First-principles data

Task: estimate the r2SCAN+rVV10 result for a sheet of monoclinic Ga₂SeS (Pm) (thickness of 2 layers).
Answer: ionization energy 5.92 eV

Task: estimate the hybrid DFT (HSE06) result for rhombohedral Cd₃ZnS₃Te (R3m).
Answer: electron effective mass 0.16 electron masses

Q: What does DFT (PBEsol) give for the (101) tetragonal Cr-Co-Ga compound CrCo₅Ga₄ surface (P4/mmm) (8.3 Å thick)?
A: The mean distance to the nearest neighbour is 2.383 Å, the distance between the film's outermost nuclei is 7.622 Å and the shortest distance between two atoms is 2.239 Å.

Q: What does HISS give for the (110) tetragonal Hf-Ru-In compound Hf₅Ru₄In surface (P4/mmm) (9.0 Å thick)?
A: The work function is 4.43 eV.

Q: What does HISS give for a S substitutional on Se in a sheet of ScAgP₂Se₆ (1 out of 18)?
A: The ionization energy is 6.71 eV.

Task: estimate the vdW-DF2 result for a (100) film of Zr-Zn-Al compound Zr₂ZnAl (approximately 11 Å in thickness, {110}-oriented with respect to the parent tetragonal axes).
Answer: density of states within about 0.2 eV of the Fermi level 0.995 states/eV per atom

Task: estimate the r2SCAN+D3(BJ) result for monoclinic HfZrSe₂Te₂ (C2/m).
Answer: lattice constant b 3.861 Å, lattice constant c 12.96 Å, density 6.766 g/cm³, mean distance to the nearest neighbour 2.784 Å and mean distance from Se to its 3 nearest neighbours 2.709 Å

Q: What does DFT (PBEsol) give for triclinic Pt₃SSe₃Te₂ (P1)?
A: The lattice constant a is 3.826 Å, the lattice constant b is 4.981 Å and the lattice constant c is 10.11 Å.